Crystal & Space group & Theory & Mean atomic volume [Å3/atom] \\
\hline
Ba$_4$AuAg$_2$ & C2/m & PET-OMAD-S (machine-learned potential) & 39.0 \\